Simulation summary

With HSE06 on r2SCAN geometries, we obtain for an O atom (neighbours Ga at 1.90 Å (which has 4 O), Ga at 1.96 Å (3 O), Ga at 1.99 Å (4 O); 2.03 Å from the defect) at an O vacancy (charge 0; the missing O was bonded to 2 Ga and 1 Zn; nearest metals Ga at 1.7 Å, Ga at 1.8 Å, Zn at 1.9 Å, Zn at 2.9 Å and Zn at 3.6 Å) in reduced-density amorphous InGaZnO₄ (ρ = 5.24 g cm⁻³) (remark: such values missed their lab check; a learned potential made the glass; the sign means little, as η is near 1) an electric quadrupole coupling constant C_Q of the O-17 nucleus of -6.19 MHz and a quadrupolar asymmetry parameter ηQ of 0.89.